Calculated properties

formula	space group	system	method	remark	result
Hf4NbN4	I4/m	(001)-oriented surface, 4.5-Å-thick slab	MACE-MPA-0 (machine-learned potential)	-	surface energy per unit area 1.56 J/m²
FeCo4Pt	-	(10-10) thin film, around 10 angstroms thick, outermost cobalt swapped out for palladium	hybrid DFT (HSE06)	-	computed band gap Eg 0.00 eV
NaAlPo2	I4/mcm	-	mBEEF	-	electron effective mass m* 0.24 m0
Nb2TiVS2O6	Amm2	-	AM05	doubtful: it includes the strain energy of another functional's geometry	mixing energy relative to Nb2TiVO8 and Nb2TiVS8 in the Cmmm structure 128.2 meV atom⁻¹
perovskite YGaO3	-	Se on the O site (4-fold site), on 1 of 24 sublattice sites	BEEF-vdW	-	computed maximum gap around the Fermi energy 3.080 eV; computed occupied-unoccupied gap 3.080 eV
HfCu2	P6/mmm	(11-20)-oriented surface, 6.3-Å-thick slab	hybrid DFT (HSE06)	-	computed band gap Eg 0.00 eV
SrPt2Zn4	P4_2/mnm	-	DFT (PBEsol)	-	electronic density of states near the Fermi level (within about 0.4 eV) 0.294 states/eV per atom
Ag2Cu2TeO6	C2/m	-	DFT (r2SCAN)	not the ground state	a-axis length 5.611 Å; lattice constant b 8.768 Å; lattice constant c 6.167 Å; crystal density 6.238 g cm⁻³; average distance from each atom to its closest neighbor 1.987 Å; lattice angle β of the conventional cell 96.24 deg